First-principles data

According to DFT (r2SCAN), hexagonal GaZr4C2P in P-6m2 has an average QTAIM charge of Zr of 1.76 e, an average QTAIM charge of Ga of -1.14 e, an average QTAIM charge of C of -2.16 e and an average QTAIM charge of P of -1.57 e. According to DFT (r2SCAN), trigonal Ga6VY2 in P-3m1 has an average QTAIM charge of Y of 1.59 e, an average QTAIM charge of V of 0.64 e and an average QTAIM charge of Ga of -0.64 e. According to r²SCAN+rVV10, rhombohedral ordered Hg0.2Cd0.8Te in R3m has an average QTAIM charge of Hg of 0.18 e, an average QTAIM charge of Cd of 0.61 e and an average QTAIM charge of Te of -0.52 e. According to DFT (r2SCAN), hexagonal Fe3MnTa2 in P6_3/mmc has an average QTAIM charge of Ta of 0.78 e, an average QTAIM charge of Mn of -0.17 e and an average QTAIM charge of Fe of -0.47 e. At the DFT (r2SCAN) level, orthorhombic BiHf3 in Cmcm shows an average QTAIM charge of Hf of 0.42 e and an average QTAIM charge of Bi of -1.27 e. At the r²SCAN+rVV10 level, trigonal In6BaBr8 in P-3 shows an average QTAIM charge of Ba of 1.56 e, an average QTAIM charge of In of 0.69 e and an average QTAIM charge of Br of -0.71 e. According to r²SCAN+rVV10, monoclinic C12H8CuN2O4 in C2/c has an average QTAIM charge of N of -1.34 e, an average QTAIM charge of H of 0.12 e, an average QTAIM charge of Cu of 1.17 e, an average QTAIM charge of C of 0.46 e and an average QTAIM charge of O of -1.23 e. At the DFT (r2SCAN) level, monoclinic BaSi7N10 in Pc shows an average QTAIM charge of Ba of 1.61 e, an average QTAIM charge of Si of 3.20 e and an average QTAIM charge of N of -2.40 e. At the DFT (r2SCAN) level, monoclinic Na2HPO4 in P2_1 shows an average QTAIM charge of Na of 0.89 e, an average QTAIM charge of H of 0.65 e, an average QTAIM charge of P of 3.85 e and an average QTAIM charge of O of -1.57 e. At the r²SCAN+rVV10 level, orthorhombic Sn2Tl2RbCl7 in Imm2 shows an average QTAIM charge of Rb of 0.90 e, an average QTAIM charge of Tl of 0.72 e, an average QTAIM charge of Sn of 1.30 e and an average QTAIM charge of Cl of -0.71 e. According to DFT (r2SCAN), tetragonal AuCuBaGe2 in I-4m2 has an average QTAIM charge of Ba of 1.27 e, an average QTAIM charge of Cu of -0.03 e, an average QTAIM charge of Au of -0.74 e and an average QTAIM charge of Ge of -0.25 e. According to DFT (r2SCAN), tetragonal CuNiY2C in P4/mmm has an average QTAIM charge of Y of 1.66 e, an average QTAIM charge of Ni of -0.34 e, an average QTAIM charge of Cu of -1.35 e and an average QTAIM charge of C of -1.63 e.